Simulation summary

With ωB97M-V/SMD//B3LYP-D4 with 12 explicit outer waters, we obtain for the formation of the [Ni(C$_{6}$H$_{4}$O$_{2}$)(OH)(H$_{2}$O)$_{3}$]⁻ anion by H⁺ release from aqueous [Ni(C$_{6}$H$_{4}$O$_{2}$)(H$_{2}$O)$_{4}$] (ligand, in any protonation state: catecholate) (remark: this method missed its lab check; the method's mean absolute error on like measurements is 1.6 log units) a −log K$_{a}$ at 25 °C of 12.6 and a standard reaction Gibbs energy at 25 °C of 71.7 kJ mol⁻¹.